First-principles data

compound  case  functional  remark  result
Ni(CH3N(CH3)CH2C(CH3)O)* → Ni* + CH3N(CH3)CH2C(CH3)O* on the Al-terminated Ni2Al3(10-11) surface  -  rev-vdW-DF2  the saddle has no imaginary mode on a rigid slab; an earlier saddle may be higher  d_TS(Ni-C), breaking bond 2.57 Å; Q_ads^TS (Bader, net) -3.24 e; zero-point energy contribution to the forward activation barrier -0.02 eV
the reaction Ni(EtCp)* → Ni* + (EtCp)* on Ni/Si-terminated NiSi(010) (axes b < a < c)  -  rev-vdW-DF2  -  d_TS(Ni-C), breaking bond 2.19 Å; imaginary frequency of the transition state (magnitude, rigid slab) 67 cm^-1; Q_ads^TS (Bader, net) -1.40 e; zero-point energy contribution to the forward activation barrier -0.07 eV
reaction Ni(EtCp)* + H* → Ni* + EtCpH* on Al-terminated NiAl(100)  EtCpH: 1-ethylcyclopentadiene  rev-vdW-DF2  the saddle is only one stage's, and another may be higher; DFT didn't follow the whole path; the saddle is mainly another motion than the bond's breaking  d_TS(Ni-C), breaking bond 2.02 Å; C···H distance in the TS geometry (bond making) 1.11 Å; imaginary frequency of the transition state (magnitude, rigid slab) 88 cm^-1; Q_ads^TS (Bader, net) -2.99 e; zero-point energy contribution to the forward activation barrier 0.01 eV